formula & symmetry & case & functional & result \\
\hline
FePt2Ta & I4/mmm & (100) face, 5.7 Å film & r²SCAN & net magnetic moment μ 0.76 μB per atom \\
CuMgSi2SrZn & C2/m & - & PET-OMat-S (machine-learned potential) & Voigt–Reuss–Hill shear modulus 33.99 GPa; VRH Young's modulus 86.25 GPa; highest Γ-point phonon frequency of the simulation cell 298.2 cm-1; mixing energy relative to SrMgZn2Si2 and SrMgCu2Si2 in the P-3m1 structure 0.909 meV per atom; VRH Poisson's ratio 0.269; polycrystalline longitudinal elastic wave velocity vl 5.023 km s⁻¹ \\